HSE06 on r2SCAN geometries gives an O atom (bonded to 2 In and 1 Zn at 1.89 to 2.10 Å) in InGaZnO4 (amorphous, low density, 4.75 g/cm³) (quenched, defect-free, sample ID 5) (remark: such values missed their lab check; a learned potential made the glass) an electric quadrupole coupling constant C_Q of the O-17 nucleus of 5.25 MHz.